| Compound | Case | Theory | Remark | Result |
|---|---|---|---|---|
| second transition state (TS2) for breaking the Si-N bond of the Si3N4 model cluster Si(NH2)F2-N(SiH3)2 with H2PO4⁻(aq) | 3 further explicit waters, etchant at 1 mol/L, associative path; at this point: 2 H transfers | B3LYP-D4/C-PCM | - | Si-N distance (bond to the leaving group) 1.743 Å; magnitude of the imaginary frequency 963 cm-1 |
| amorphous In-Ga oxide (In:Ga = 3:1) | Ga atom (bonded to 5 O at 1.88 to 2.04 Å), defect-free, quenched sample 8 | r2SCAN with semicore states | such values missed their lab check; a learned potential made the glass | quadrupole coupling C_Q of ⁷¹Ga 20.0 MHz |
| m-ZrO2 | palladium substitutional on zirconium, charge +1, spin 1/2, about C1 symmetry, nucleus: O with 3 Zr at 2.05 to 2.21 Å, 2.76 Å from the atom with the most spin | hybrid DFT (HSE06) | a lower, rearranged state exists | principal ¹⁷O hyperfine value (smallest in size) -0.66 MHz; principal ¹⁷O hyperfine value (middle in size) -0.99 MHz; principal ¹⁷O hyperfine value (largest in size) -24.2 MHz; core-polarization part of the isotropic ¹⁷O hyperfine coupling 6.48 MHz |
| the aqueous cleavage of the Nb-O bond of NbO(OH)2-ONbO(OH)2 (a cluster model of Nb2O5) by HCl | 3 further explicit waters, etchant at 1 mol/L, its parts already together, a path on which the metal first binds the new group | ωB97M-V/SMD//B3LYP-D4 | this method missed its lab check; the metal has fewer neighbors than in many solids, so may react far more easily than its film; the metal may hold too few waters; ωB97M-V's barriers on metals are below measured ones; forms with a further bridge, which can be much lower, were left out | Gibbs energy barrier at 25 °C (largest rise from the reactants or any minimum reached first) 37.5 kJ/mol; log10 of the Eyring rate per bond in s⁻¹ (25 °C, 1 mol/L of preassociated etchant) 6.2 |
| borosilicate glass with four B to 15 Si (modelled as Si30B8O72) | reaction Si-O + H2 → Si-H + H-O of one molecule with one Si-O bond, at one 1.63 Å bond picked as typical, with the attacked Si bonded to 4 O, and the leaving O to 2 Si at an angle of 124° to the bond | r2SCAN+rVV10 | the glass is a bond-switching model | zero-point correction to the energy of the molecule beside the bond before it reacts (relative to the free gas and the empty glass) 0.02 eV; zero-point correction to the transition-state energy (relative to the free gas and the empty glass) 0.13 eV; zero-point correction to the reaction energy (from the free gas and the empty glass) 0.23 eV |
| the reaction CO2* → CO* + O* on Ir(211) precovered with 5.5 O per nm² | 1.09 nm² cell | r2SCAN+rVV10//rev-vdW-DF2 | the same calculation in rev-vdW-DF2 missed its lab check on clean surfaces' barriers | activation barrier from the adsorbed reactant 0.73 eV; reverse activation barrier from the separately adsorbed products 0.79 eV; energy of the transition state relative to the gas-phase reactant 0.37 eV |
| rhombohedral AlLaO3 | gallium hopping between interstitial positions, path: the lowest for long-range travel, charge +1 | DFT (PBEsol) | rough, as the host's stress is far from linear; a rival form or path lies close; not checked against measurements | lowest principal value of the saddle's elastic dipole less the ground state's orientation average (positive if it expands the crystal) -2.0 eV; middle principal value of the saddle's elastic dipole less the ground state's orientation average (positive if it expands the crystal) -1.4 eV; highest principal value of the saddle's elastic dipole less the ground state's orientation average (positive if it expands the crystal) 20.8 eV |
| Si–Ge bond cleavage in SiF3-Ge(GeH3)3 (a cluster model of SiGe) by HF2⁻ in aqueous solution | microsolvated by 3 extra waters, 1 mol/L etchant, associative route | ωB97M-V/SMD//B3LYP-D4 | this method missed its lab check | electronic energy of the product complex relative to the separated reactants -200.0 kJ/mol |
| GaP (F-43m) with Zn on 3.12% of the Ga sites (7.7×10²⁰ cm⁻³) | periodic array of neutral dopants, at the undoped r2SCAN lattice, no spin-orbit coupling | TASK on r2SCAN geometries | the same calculation in HSE06 missed its lab check | optical effective mass (undoped host with as many holes in rigid bands) 0.436 m_e; unscreened plasma energy (undoped host with as many holes in rigid bands) 1.56 eV |
| amorphous Ga-Zn oxide (Ga:Zn = 1:5) | Zn atom (bonded to 4 O; 3.70 Å from the defect) at interstitial H (charge -1; as H on metal; nearest metals Zn at 1.6 Å, Zn at 1.7 Å, Ga at 3.3 Å, Zn at 3.4 Å and Zn at 3.5 Å) | LAK on r2SCAN geometries | such values missed their lab check; a learned potential made the glass; usually not the lowest form at this charge; includes a lasting rearrangement of the glass | quadrupole coupling C_Q of ⁶⁷Zn -11.5 MHz |
| gaseous La(NMe2)2(OH) | name: bis(dimethylamido)(hydroxo)lanthanum | ωB97M-V without VV10//ωB97X-D3(BJ) | not checked against measurements | mean static electronic polarizability 18.6 Å³ |
| the gas-phase protolysis SnCl2 + (CH3)2NNH2 → Sn(CH3N(CH3)NH)Cl + HCl | - | collision-limit rate theory on ωB97M-V//ωB97X-D3(BJ) | this method missed its lab check on rates; no saddle was found, and the real rate may be far lower | log10 of an upper bound on the reaction probability per collision (100 °C, high-pressure limit) -11.3; log10 of an upper bound on the reaction probability per collision (200 °C, high-pressure limit) -9.3; log10 of an upper bound on the reaction probability per collision (300 °C, high-pressure limit) -8.0; log10 of an upper bound on the reaction probability per collision (400 °C, high-pressure limit) -7.0 |
| aqueous-phase oxidation of GeH(OH)2-SiH3 (a model cluster for SiGe) with H2SO5 at the Ge-Si bond | 3 additional explicit water molecules, 1 M preassociated etchant, stepwise oxidation | LC-ωPBE-D3(BJ)/SMD//B3LYP-D4 | this method missed its lab check; ωB97M-V's barriers for Ge and SiGe are far above those from measured etch rates | Gibbs energy barrier at 25 °C (largest rise from the reactants or any minimum reached first) 86.8 kJ/mol; log10 of the Eyring rate per bond in s⁻¹ (25 °C, 1 mol/L of preassociated etchant) -2.4 |
| H-terminated GaN(0001) apart from the reaction site | reaction Zn(C2H5)2(g) + NH2* → NH(ZnC2H5)* + C2H6(g) (exchange with a surface group; the two bonds swap partners) at a surface Ga atom, three-quarters of the surface atoms H-terminated, an adjacent Ga among them, A = 1.05 nm² per cell | RPBE//r2SCAN+rVV10 | not checked against measurements; a barrierless path may exist; a higher saddle may lie on the way; the saddle covers only a later part of the step; the surface rearranged as it relaxed | activation barrier (from the start of the path) 1.30 eV; transition-state energy (relative to the separated reactants) 0.59 eV; overall barrier (largest rise from any state to a later one, desorption included) 1.30 eV |
| m-HfO2 | pair made of a strontium substitutional on hafnium and a tungsten substitutional on hafnium, charge -1, spin 1/2, about C1 symmetry, nucleus: Hf with 7 O at 2.06 to 2.26 Å, 3.45 Å from the atom with the most spin | r2SCAN on HSE06 geometries | - | net spin on the atom (in its Voronoi cell) 0.004 electrons |
| the reaction SiH3CH3* → CH3* + SiH3* on Si-terminated TaSi2(10-12) precovered with 11.8 Si per nm² | 1.53 nm² cell | optB88-vdW//rev-vdW-DF2 | not checked against measurements | reaction energy (each species adsorbed separately) -1.08 eV |